## the gas-phase abstraction Ni(acac)2 + Cl → Ni(CH3C(O)CHC(CH2)O)(acac) + HCl, acac: acetylacetonate
transition-state theory with Eckart tunneling on r²SCAN-D4//ωB97X-D3(BJ) results
remark: not checked against measurements; a ground state's spin is unsure
log10 k_HPL at 100 °C (k in cm³/molecule/s): -9.4
log10 k_HPL at 200 °C (k in cm³/molecule/s): -9.4
log10 k_HPL at 300 °C (k in cm³/molecule/s): -9.3
log10 k_HPL at 400 °C (k in cm³/molecule/s): -9.3

## gas-phase ligand exchange MoH2Cp2 + AlCl3 → MoHCp2Cl + AlHCl2
transition-state theory with Eckart tunneling on PW6B95-D3(BJ)//ωB97X-D3(BJ) results
remark: not checked against measurements; the pair may be trapped as a complex
log10 k_HPL at 100 °C (k in cm³/molecule/s): -20.2
log10 k_HPL at 200 °C (k in cm³/molecule/s): -17.8
log10 k_HPL at 300 °C (k in cm³/molecule/s): -16.7
log10 k_HPL at 400 °C (k in cm³/molecule/s): -16.4

## gas-phase protolysis Ni(CH2CHCH2)Cp + HI → Ni(CH2CHCH2)I + CpH
transition-state theory with Eckart tunneling on ωB97M-V//ωB97X-D3(BJ) results
remark: this method missed its lab check on rates
log10 k_HPL at 100 °C (k in cm³/molecule/s): -20.7
log10 k_HPL at 200 °C (k in cm³/molecule/s): -19.2
log10 k_HPL at 300 °C (k in cm³/molecule/s): -18.2
log10 k_HPL at 400 °C (k in cm³/molecule/s): -17.5

## gas-phase ligand exchange Ru(C2H5)Cp(CO)2 + SiH3N(CH3)2 → Ru(N(CH3)2)Cp(CO)2 + SiH3CH2CH3
transition-state theory with Eckart tunneling on PBE0-D3(BJ)//ωB97X-D3(BJ) results
remark: not checked against measurements; part of the path wasn't followed, so the barrier may be higher
log10 k_HPL at 100 °C (k in cm³/molecule/s): -50.3
log10 k_HPL at 200 °C (k in cm³/molecule/s): -43.2
log10 k_HPL at 300 °C (k in cm³/molecule/s): -38.5
log10 k_HPL at 400 °C (k in cm³/molecule/s): -35.2

## H + NiCl2 → HCl + NiCl (abstraction, gas phase)
transition-state theory with Eckart tunneling on ωB97M-V//ωB97X-D3(BJ) results
remark: not checked against measurements; in ωB97M-V at 300 °C it's limited by collisions, so only an upper bound; overstated, as the saddle lies below the reactants
log10 k_HPL at 100 °C (k in cm³/molecule/s): -8.7
log10 k_HPL at 200 °C (k in cm³/molecule/s): -8.6
log10 k_HPL at 300 °C (k in cm³/molecule/s): -8.6
log10 k_HPL at 400 °C (k in cm³/molecule/s): -8.5

## protolytic elimination of CH4 from SiCl(CH3)3 + HCl to form SiCl2(CH3)2 in the gas phase
transition-state theory with Eckart tunneling on PW6B95-D3(BJ)//ωB97X-D3(BJ) results
remark: the same calculation in ωB97M-V missed its lab check on rates
log10 k_HPL at 100 °C (k in cm³/molecule/s): -34.1
log10 k_HPL at 200 °C (k in cm³/molecule/s): -29.7
log10 k_HPL at 300 °C (k in cm³/molecule/s): -26.8
log10 k_HPL at 400 °C (k in cm³/molecule/s): -24.8

## gas-phase ligand exchange Ir(EtCp)(cod) + Al(CH3)3 → Ir(CH3)(cod) + Al(EtCp)(CH3)2, cod: 1,5-cyclooctadiene
transition-state theory with Eckart tunneling on ωB97M-V//ωB97X-D3(BJ) results
remark: not checked against measurements
log10 k_HPL at 100 °C (k in cm³/molecule/s): -34.3
log10 k_HPL at 200 °C (k in cm³/molecule/s): -28.7
log10 k_HPL at 300 °C (k in cm³/molecule/s): -25.7
log10 k_HPL at 400 °C (k in cm³/molecule/s): -24.1

## the gas-phase reaction Zr(N(CH3)2)4 + SiH(NH2)3 → ZrH(N(CH3)2)3 + Si(NH2)3(N(CH3)2), second reactant: a molecular model of a hydride on nitride; surface modeled: silicon nitride
transition-state theory with Eckart tunneling on PW6B95-D3(BJ)//ωB97X-D3(BJ) results
remark: not checked against measurements; another of the model's groups binds in the highest saddle, which may lie too low; overstated, as the saddle lies below the reactants
log10 k_HPL at 100 °C (k in cm³/molecule/s): -13.8
log10 k_HPL at 200 °C (k in cm³/molecule/s): -13.3
log10 k_HPL at 300 °C (k in cm³/molecule/s): -13.8
log10 k_HPL at 400 °C (k in cm³/molecule/s): -14.2

## vapor-phase ligand metathesis of WOF4 with Si2H6 giving WH(O)F3 and SiH3SiH2F
transition-state theory with Eckart tunneling on PBE0-D3(BJ)//ωB97X-D3(BJ) (ωB97X-V for some structures) results
remark: not checked against measurements
log10 k_HPL at 100 °C (k in cm³/molecule/s): -25.5
log10 k_HPL at 200 °C (k in cm³/molecule/s): -23.1
log10 k_HPL at 300 °C (k in cm³/molecule/s): -21.5
log10 k_HPL at 400 °C (k in cm³/molecule/s): -20.3

## the gas-phase addition VOCl3 + N2H4 → V(NH2NH)(OH)Cl3
transition-state theory with Eckart tunneling on r²SCAN-D4//ωB97X-D3(BJ) results
remark: not checked against measurements; may be far slower at low pressure
log10 k_HPL at 100 °C (k in cm³/molecule/s): -23.3
log10 k_HPL at 200 °C (k in cm³/molecule/s): -21.7
log10 k_HPL at 300 °C (k in cm³/molecule/s): -20.6
log10 k_HPL at 400 °C (k in cm³/molecule/s): -19.7

## the gas-phase oxidative addition MoI4 + NH3 → MoH(NH2)I4
transition-state theory with Eckart tunneling on r²SCAN-D4//ωB97X-D3(BJ) results
remark: the same calculation in ωB97M-V missed its lab check on rates; needs a change of spin, so may be far slower; may be far slower at low pressure
log10(k∞/cm³ molecule⁻¹ s⁻¹) at 100 °C on the singlet surface: -34.0
log10(k∞/cm³ molecule⁻¹ s⁻¹) at 200 °C on the singlet surface: -29.7
log10(k∞/cm³ molecule⁻¹ s⁻¹) at 300 °C on the singlet surface: -26.8
log10(k∞/cm³ molecule⁻¹ s⁻¹) at 400 °C on the singlet surface: -24.7

## gas-phase reaction HfCl4 + C6H5OH → Hf(OC6H5)Cl3 + HCl, second reactant: a molecular model of a phenolic hydroxyl; surface modeled: an oxidised carbon mask, or a resist
transition-state theory with Eckart tunneling on PW6B95-D3(BJ)//ωB97X-D3(BJ) results
remark: not checked against measurements
log10 k_HPL at 100 °C (k in cm³/molecule/s): -16.1
log10 k_HPL at 200 °C (k in cm³/molecule/s): -15.7
log10 k_HPL at 300 °C (k in cm³/molecule/s): -15.5
log10 k_HPL at 400 °C (k in cm³/molecule/s): -15.3

## gas-phase reaction Hf(CH3O)3Cp + B(OH)(OSiH3)2 → Hf(OB(OSiH3)2)(CH3O)3 + CpH, second reactant: a molecular model of boron's hydroxyl; surface modeled: silica
transition-state theory with Eckart tunneling on PBE0-D3(BJ)//ωB97X-D3(BJ) results
remark: not checked against measurements; another of the model's groups binds in the highest saddle, which may lie too low; part of the path wasn't followed, so the barrier may be higher
log10 k_HPL at 100 °C (k in cm³/molecule/s): -22.9
log10 k_HPL at 200 °C (k in cm³/molecule/s): -21.7
log10 k_HPL at 300 °C (k in cm³/molecule/s): -20.9
log10 k_HPL at 400 °C (k in cm³/molecule/s): -20.2

## gas-phase silylation reaction SiH(CH3)3 + Si2H6 → CH3SiH(CH3)SiH3 + SiH3CH3
transition-state theory with Eckart tunneling on r²SCAN-D4//ωB97X-D3(BJ) results
remark: not checked against measurements
log10 k_HPL at 100 °C (k in cm³/molecule/s): -61.6
log10 k_HPL at 200 °C (k in cm³/molecule/s): -51.7
log10 k_HPL at 300 °C (k in cm³/molecule/s): -45.3
log10 k_HPL at 400 °C (k in cm³/molecule/s): -40.7

## formation of AlF2 and CH3F from AlF3 and CH3 via gas-phase abstraction
transition-state theory with Eckart tunneling on r²SCAN-D4//ωB97X-D3(BJ) results
log10 k_HPL at 100 °C (k in cm³/molecule/s): -37.3
log10 k_HPL at 200 °C (k in cm³/molecule/s): -32.0
log10 k_HPL at 300 °C (k in cm³/molecule/s): -28.5
log10 k_HPL at 400 °C (k in cm³/molecule/s): -26.0

## protolytic elimination of HCl from WO2Cl2 + CH3OH to form WO2(CH3O)Cl in the gas phase
transition-state theory with Eckart tunneling on CCSD(T)//ωB97X-D3(BJ) results
remark: the same calculation in ωB97M-V missed its lab check on rates; its basis overbinds saddles with such heavy atoms, so the barrier is probably too low
log10 k_HPL at 100 °C (k in cm³/molecule/s): -16.9
log10 k_HPL at 200 °C (k in cm³/molecule/s): -16.4
log10 k_HPL at 300 °C (k in cm³/molecule/s): -16.0
log10 k_HPL at 400 °C (k in cm³/molecule/s): -15.7

## protolytic elimination of CH4 from Ga(CH3)3 + H2O2 to form Ga(CH3)2(OOH) in the gas phase
transition-state theory with Eckart tunneling on PBE0-D3(BJ)//ωB97X-D3(BJ) results
remark: the same calculation in ωB97M-V missed its lab check on rates
log10 k_HPL at 100 °C (k in cm³/molecule/s): -17.7
log10 k_HPL at 200 °C (k in cm³/molecule/s): -16.9
log10 k_HPL at 300 °C (k in cm³/molecule/s): -16.3
log10 k_HPL at 400 °C (k in cm³/molecule/s): -15.9

## gas-phase reaction Al(CH3)3 + SiF(OSiH3)3 → Al(CH3)2F + Si(CH3)(OSiH3)3, second reactant: a molecular model of a fluoride; surface modeled: silica
transition-state theory with Eckart tunneling on r²SCAN-D4//ωB97X-D3(BJ) results
remark: not checked against measurements
log10 k_HPL at 100 °C (k in cm³/molecule/s): -22.0
log10 k_HPL at 200 °C (k in cm³/molecule/s): -20.7
log10 k_HPL at 300 °C (k in cm³/molecule/s): -19.8
log10 k_HPL at 400 °C (k in cm³/molecule/s): -19.2

## gas-phase protolysis CoCp2 + HCl → CoCpCl + CpH
transition-state theory with Eckart tunneling on ωB97M-V//ωB97X-D3(BJ) results
remark: this method missed its lab check on rates; a lower saddle may exist; needs a change of spin, so may be far slower; a path in another spin may be far faster
log10 of the doublet-path HPL rate coefficient (cm³/molecule/s) at 100 °C: -28.1
log10 of the doublet-path HPL rate coefficient (cm³/molecule/s) at 200 °C: -24.9
log10 of the doublet-path HPL rate coefficient (cm³/molecule/s) at 300 °C: -22.8
log10 of the doublet-path HPL rate coefficient (cm³/molecule/s) at 400 °C: -21.3

## gas-phase reaction between MoO2Cl2 and H2 yielding the addition product MoH(O)(OH)Cl2
transition-state theory with Eckart tunneling on ωB97M-V//ωB97X-D3(BJ) results
remark: not checked against measurements; may be far slower at low pressure
log10 k_HPL at 100 °C (k in cm³/molecule/s): -35.5
log10 k_HPL at 200 °C (k in cm³/molecule/s): -30.9
log10 k_HPL at 300 °C (k in cm³/molecule/s): -27.6
log10 k_HPL at 400 °C (k in cm³/molecule/s): -25.3

## the gas-phase abstraction Al(CH3)2Cl + CH3 → Al(CH3)2 + CH3Cl
transition-state theory with Eckart tunneling on ωB97M-V//ωB97X-D3(BJ) results
log10 k_HPL at 100 °C (k in cm³/molecule/s): -35.6
log10 k_HPL at 200 °C (k in cm³/molecule/s): -30.7
log10 k_HPL at 300 °C (k in cm³/molecule/s): -27.6
log10 k_HPL at 400 °C (k in cm³/molecule/s): -25.4

## the gas-phase abstraction Ru(C6H6)(chd) + Cl → Ru(cyclo[CH2CHCHCHCHCH])(C6H6) + HCl, chd: 1,3-cyclohexadiene
transition-state theory with Eckart tunneling on r²SCAN-D4//ωB97X-D3(BJ) results
remark: not checked against measurements; in ωB97M-V at 300 °C it's limited by collisions, so only an upper bound; overstated, as the saddle lies below the reactants
log10 k_HPL at 100 °C (k in cm³/molecule/s): -9.4
log10 k_HPL at 200 °C (k in cm³/molecule/s): -9.4
log10 k_HPL at 300 °C (k in cm³/molecule/s): -9.3
log10 k_HPL at 400 °C (k in cm³/molecule/s): -9.3

## vapor-phase ligand metathesis of MoOCl4 with AlH3 giving MoH(O)Cl3 and AlH2Cl
transition-state theory with Eckart tunneling on PBE0-D3(BJ)//ωB97X-D3(BJ) (ωB97X-V for some structures) results
remark: not checked against measurements; in ωB97M-V at 300 °C it's limited by collisions, so only an upper bound; overstated, as the saddle lies below the reactants
log10 k_HPL at 100 °C (k in cm³/molecule/s): -9.4
log10 k_HPL at 200 °C (k in cm³/molecule/s): -9.3
log10 k_HPL at 300 °C (k in cm³/molecule/s): -9.3
log10 k_HPL at 400 °C (k in cm³/molecule/s): -9.2

## formation of SiCl3 and NH3 from SiHCl3 and NH2 via gas-phase abstraction
transition-state theory with Eckart tunneling on ωB97M-V//ωB97X-D3(BJ) results
log10 k_HPL at 100 °C (k in cm³/molecule/s): -14.7
log10 k_HPL at 200 °C (k in cm³/molecule/s): -14.3
log10 k_HPL at 300 °C (k in cm³/molecule/s): -13.9
log10 k_HPL at 400 °C (k in cm³/molecule/s): -13.7

## vapor-phase ligand metathesis of AlH(CH3)2 with Si2H6 giving AlH2(CH3) and CH3SiH2SiH3
transition-state theory with Eckart tunneling on r²SCAN-D4//ωB97X-D3(BJ) results
remark: not checked against measurements
log10 k_HPL at 100 °C (k in cm³/molecule/s): -26.1
log10 k_HPL at 200 °C (k in cm³/molecule/s): -23.7
log10 k_HPL at 300 °C (k in cm³/molecule/s): -22.1
log10 k_HPL at 400 °C (k in cm³/molecule/s): -21.0

## gas-phase protolysis Pt(MeCp)(CH3)3 + H2O2 → Pt(MeCp)(CH3)2(OOH) + CH4
transition-state theory with Eckart tunneling on PW6B95-D3(BJ)//ωB97X-D3(BJ) results
remark: the same calculation in ωB97M-V missed its lab check on rates
log10 k_HPL at 100 °C (k in cm³/molecule/s): -37.8
log10 k_HPL at 200 °C (k in cm³/molecule/s): -33.1
log10 k_HPL at 300 °C (k in cm³/molecule/s): -29.9
log10 k_HPL at 400 °C (k in cm³/molecule/s): -27.6

## gas-phase oxidative addition MoCp2 + SiH2Cl2 → MoH(SiHCl2)Cp2
transition-state theory with Eckart tunneling on r²SCAN-D4//ωB97X-D3(BJ) results
remark: the same calculation in ωB97M-V missed its lab check on rates; needs a change of spin, so may be far slower; may be far slower at low pressure
log10 of the HPL rate coefficient (cm³ molecule⁻¹ s⁻¹) on the triplet PES at 100 °C: -14.9
log10 of the HPL rate coefficient (cm³ molecule⁻¹ s⁻¹) on the triplet PES at 200 °C: -14.9
log10 of the HPL rate coefficient (cm³ molecule⁻¹ s⁻¹) on the triplet PES at 300 °C: -14.9
log10 of the HPL rate coefficient (cm³ molecule⁻¹ s⁻¹) on the triplet PES at 400 °C: -14.9

## gas-phase reaction between CrO2Cl2 and H2O yielding the addition product CrO(OH)2Cl2
transition-state theory with Eckart tunneling on PW6B95-D3(BJ)//ωB97X-D3(BJ) results
remark: not checked against measurements; may be far slower at low pressure
log10 k_HPL at 100 °C (k in cm³/molecule/s): -32.2
log10 k_HPL at 200 °C (k in cm³/molecule/s): -28.4
log10 k_HPL at 300 °C (k in cm³/molecule/s): -25.8
log10 k_HPL at 400 °C (k in cm³/molecule/s): -24.0

## gas-phase reaction WF6 + SiF(OH)(OSiH3)2 → W(OSiF(OSiH3)2)F5 + HF, second reactant: a molecular model of a silanol beside a fluoride; surface modeled: silica
transition-state theory with Eckart tunneling on PW6B95-D3(BJ)//ωB97X-D3(BJ) results
remark: not checked against measurements
log10 k_HPL at 100 °C (k in cm³/molecule/s): -23.9
log10 k_HPL at 200 °C (k in cm³/molecule/s): -22.3
log10 k_HPL at 300 °C (k in cm³/molecule/s): -21.2
log10 k_HPL at 400 °C (k in cm³/molecule/s): -20.5

## the gas-phase silylation CuCl + Si2H6 → Cu(SiH3) + SiH3Cl
transition-state theory with Eckart tunneling on CCSD(T)//ωB97X-D3(BJ) results
remark: not checked against measurements; overstated, as the saddle lies below the reactants; its basis overbinds saddles with such heavy atoms, so the barrier is probably too low
log10 k_HPL at 100 °C (k in cm³/molecule/s): -9.8
log10 k_HPL at 200 °C (k in cm³/molecule/s): -10.3
log10 k_HPL at 300 °C (k in cm³/molecule/s): -10.7
log10 k_HPL at 400 °C (k in cm³/molecule/s): -11.0

## protolytic elimination of H2 from SiHCl3 + HN(CH3)2 to form SiCl3N(CH3)2 in the gas phase
transition-state theory with Eckart tunneling on PBE0-D3(BJ)//ωB97X-D3(BJ) results
remark: the same calculation in ωB97M-V missed its lab check on rates
log10 k_HPL at 100 °C (k in cm³/molecule/s): -29.5
log10 k_HPL at 200 °C (k in cm³/molecule/s): -26.6
log10 k_HPL at 300 °C (k in cm³/molecule/s): -24.5
log10 k_HPL at 400 °C (k in cm³/molecule/s): -23.0

## vapor-phase ligand metathesis of WCl6 with Zn(C2H5)2 giving W(C2H5)Cl5 and Zn(C2H5)Cl
transition-state theory with Eckart tunneling on r²SCAN-D4//ωB97X-D3(BJ) (ωB97X-V for some structures) results
remark: not checked against measurements
log10 k_HPL at 100 °C (k in cm³/molecule/s): -22.6
log10 k_HPL at 200 °C (k in cm³/molecule/s): -21.0
log10 k_HPL at 300 °C (k in cm³/molecule/s): -19.9
log10 k_HPL at 400 °C (k in cm³/molecule/s): -19.1